First-principles data

r2SCAN on HSE06 geometries predicts that the Be–vacancy complex (Be_Ga–Va_N) in GaN (charge +1, spin 1/2, about C3v symmetry, nucleus: Ga with 3 N at 1.90 to 1.91 Å, with the most spin, mean of 3 alike) (remark: this charge is never the stable one) has a quadrupole coupling eQVzz/h of ⁶⁹Ga of 74.0 MHz and a net spin on the atom (in its Voronoi cell) of 0.185 electrons.